Simulation summary

Crystal & Symmetry & Case & Method & Remark & Result \\
\hline
IrO2 & P42/mnm & dissolved Ti, rich limits set by the pure elements or spontaneous vacancies, ignoring other compounds & PBEsol on r2SCAN geometries & not checked against measurements; this route is in doubt & equilibrium E$_a$ for interstitial diffusion from the ground-state site, Ir-rich 4.91 eV; equilibrium E$_a$ for interstitial diffusion from the ground-state site, O-rich 7.56 eV \\
trigonal ditantalum nitride (Ta$_2$N) & #162 & solute Rh atoms, chemical potentials bounded by the elemental phases or spontaneous vacancy formation, competing compounds not considered & RPBE on r2SCAN geometries & not checked against measurements; a lower, disordered structure isn't counted; this route is in doubt & equilibrium E$_a$ for interstitial diffusion from the ground-state site, Ta-rich 4.71 eV; equilibrium E$_a$ for interstitial diffusion from the ground-state site, N-rich 5.88 eV \\
hexagonal tantalum disilicide (TaSi$_2$) & #180 & solute Os atoms, chemical potentials bounded by the elemental phases or spontaneous vacancy formation, competing compounds not considered & PBEsol on r2SCAN geometries & not checked against measurements & equilibrium E$_a$ for interstitial diffusion from the ground-state site, Ta-rich 4.34 eV; equilibrium E$_a$ for interstitial diffusion from the ground-state site, Si-rich 6.09 eV \\
cubic cobalt disilicide (CoSi$_2$) & #225 & solute Rh atoms, chemical potentials bounded by the elemental phases or spontaneous vacancy formation, competing compounds not considered & RPBE on r2SCAN geometries & not checked against measurements & equilibrium E$_a$ for interstitial diffusion from the ground-state site, Co-rich 2.39 eV; equilibrium E$_a$ for interstitial diffusion from the ground-state site, Si-rich 2.99 eV \\